Computed values

When Br substituting for O (2-fold site) in K3NaCr2O8 (space group P-3m1) (12.5% Br) is calculated with HSEsol, the computed ε(lowest unoccupied) − ε(highest occupied) is 2.159 eV, the net spin magnetisation per cell is 1 μB and the highest spin magnetic moment among all atomic sites is 0.902 μB.
We ran r²SCAN on ScGa<sub>2</sub>Al<sub>3</sub>N<sub>6</sub> (space group Cm, No. 8) and found that its conduction-band effective mass is 0.46 mₑ.
We ran LDA on a (100)-oriented CdZn<sub>2</sub>S<sub>3</sub> surface (space group I-4m2, No. 119) (d<sub>slab</sub> = 7.9 Å) and found that its computed direct band gap is 2.219 eV.
We ran r2SCAN+rVV10 on a neutral As vacancy (VAs) in CrZn<sub>3</sub>As<sub>2</sub>Cl<sub>2</sub> (space group Cmm2, No. 35) (periodic cell with 32 atoms) and found that its density of states within about 0.4 eV of the Fermi energy is 0.182 states/eV per atom, its spin polarization near the Fermi level is 82.08 %, its net spin magnetisation per cell is 15 μB and its highest spin magnetic moment among all atomic sites is 3.498 μB.